Simulation summary

Q: What does DSH+SOC give for the sodium silver bromide NaAg4Br5 (I4/mmm) (on the lattice of NaAg4Cl5)?
A: The theoretical band gap is 3.17 eV.